DFT results

orthorhombic Ba3Au2Al2 (space group Immm) by r²SCAN → Im ε_inter at ħω = 0.5 eV 45, Im ε_inter at ħω = 0.75 eV 35, Im ε_inter at ħω = 1 eV 31, Im ε_inter at ħω = 1.25 eV 24, Im ε_inter at ħω = 1.5 eV 20, Im ε_inter at ħω = 2 eV 13
tetragonal Ta4CuSi (space group I422) by r²SCAN → Im ε_inter at ħω = 3 eV 18, Im ε_inter at ħω = 5 eV 8.9
orthorhombic ordered NiSe0.5S0.5 (space group Cmm2) by r²SCAN → Im ε_inter at ħω = 0.5 eV 52, Im ε_inter at ħω = 0.75 eV 32, Im ε_inter at ħω = 1 eV 26, Im ε_inter at ħω = 1.25 eV 19, Im ε_inter at ħω = 1.5 eV 14, Im ε_inter at ħω = 2 eV 6.6
rhombohedral Pt2Cu3 (space group R-3m) by r²SCAN → Im ε_inter at ħω = 3 eV 10, Im ε_inter at ħω = 5 eV 5.0